First-principles data

compound	symmetry	case	functional	remark	result
KCuGaBO<sub>4</sub>	I-4	-	r²SCAN	without LO-TO splitting	highest-frequency Γ mode without LO–TO splitting 855 cm⁻¹
Ba<sub>2</sub>CdB<sub>2</sub>O<sub>6</sub>	C2/m	under uniaxial strain of +1% in the [010] direction	LDA	-	volume per atom 12.9 Å^3/atom
CuAgAl<sub>2</sub>Br<sub>8</sub>	C2	-	r2SCAN+D4	doubtful	reciprocal of the direction-averaged inverse hole effective mass 3.899 m₀
strontium thioaluminate	Cccm	-	PBEsol	without LO-TO splitting	highest-frequency Γ mode without LO–TO splitting 512 cm⁻¹
Y3Fe2Cd	P4/mmm	-	PBEsol	-	magnetic moment 0.42 μB/atom
In2Sn	C2/m	-	r²SCAN	without LO-TO splitting	highest-frequency Γ mode without LO–TO splitting 109 cm⁻¹
SrFeRhP<sub>2</sub>	I-4m2	-	r²SCAN	-	volume per atom 17.5 Å^3/atom
SnPb<sub>3</sub>SSe<sub>3</sub>	Pmm2	-	SOGGA11	-	volume per atom 27.1 Å^3/atom